* SrAs2O6 [P-31m], Mo on As's site, in the growth that favours it most: r2SCAN with HSE06 band edges defect formation energy with EF halfway between the VBM and CBM 1.09 eV